Simulation summary

Compound  Symmetry  System  Method  Result  measured
(11-20) CuPt-ordered In0.5Ga0.5P surface  R3m, #160  terminated by InGaP2 over InGaP2, from the bulk band edges  r2SCAN meta-GGA  electron affinity 4.18 eV  -
AgAs3K2Se6  P21/c, #14  hydrogen interstitial  HSE06 hybrid DFT  E(1+/1-) - E_VBM 0.98 eV; E_CBM - E(1+/1-) 1.16 eV  -
(10-10) GdNiZn surface  P-62m, #189  terminated by Gd over Ni  r2SCAN meta-GGA  sphere-integrated magnetisation of the outermost gadolinium atoms 7.08 μB  -
(0001) α-quartz silica surface  -  terminated by O over Si, from the bulk band edges  HSE06 hybrid DFT  electron affinity 3.60 eV  SiO2 (amorphous): electron affinity = 0.9 eV (300 K, approximate)
CrPTeS3  C2/m  -  r2SCAN+rVV10  1L electron affinity 4.71 eV; monolayer thickness t (top to bottom atomic plane) 3.63 Å; interlayer spacing in the crystal 6.24 Å; minimum interatomic separation between neighbouring layers 3.74 Å  -
(111) NaCl-type lanthanum monoselenide surface  -  terminated by a half-occupied layer of Se over La  r2SCAN+rVV10  WF 4.09 eV  -
Ba7SrTi8O24  I4mm  Ba migration by the vacancy mechanism, charge: 2, path: the easiest  r2SCAN on a learned potential's paths  migration energy 4.30 eV  -
cristobalite-type BAsO4  I-4  Cl on O's site  r2SCAN with HSE06 band edges  ZPL energy for hole capture by the -1 charge state 4.03 eV; lattice relaxation energy for hole capture by the -1 charge state 1.07 eV; average phonon energy for hole capture in charge state -1 78 meV; classical activation energy for non-radiative capture of a hole by the defect with charge -1 2.03 eV; PL band maximum ħω_max for radiative capture of a VBM hole in charge state -1 2.95 eV; emission FWHM at 300 K for hole capture in charge state -1 0.72 eV  -